First-principles data

| Formula | Case | Method | Formed C-O bond length in the final state (FS) [Å] | Formed H-O bond length in the final state (FS) [Å] |
|---|---|---|---|---|
| hydroxylated monoclinic ZrO2(-111) with 4.5×10¹⁴ cm⁻² bridging OH groups | reaction O-Zr(NMe2)3* + O3 → O-Zr(NMe2)2(NMeCH2-OOOH)* (oxidant's insertion; following O-H* + Zr(NMe2)4 → O-Zr(NMe2)3* + HNMe2; the grafted Zr is bonded to two O of the surface), 1.33 nm² cell | r²SCAN+rVV10 | 1.47 | 0.97 |
| hydroxylated monoclinic HfO2(-111) surface with terminal and bridging OH densities of 2.3 and 2.3 nm⁻², respectively | reaction O-Hf(C5H5)(NMe2)2* + O3 → O-Hf(C5H5)(NMe2)(NMeCH2-OOOH)* (oxidant's insertion; following O-H* + HfCp(NMe2)3 → O-Hf(C5H5)(NMe2)2* + HNMe2; the grafted Hf is bonded to two O of the surface), 1.31 nm² cell | r²SCAN+rVV10 | 1.48 | 0.97 |
| α-cristobalite SiO2(101) with 4.9 single silanols per nm² | reaction O-Zr(C5H5)(NMe2)2* + O3 → O-Zr(C5H5)(NMe2)(NMeCH2-OOOH)* (oxidant's insertion; following O-H* + ZrCp(NMe2)3 → O-Zr(C5H5)(NMe2)2* + HNMe2; the grafted Zr is bonded to one O of the surface), 1.63 nm² cell | r²SCAN+rVV10 | 1.47 | 0.97 |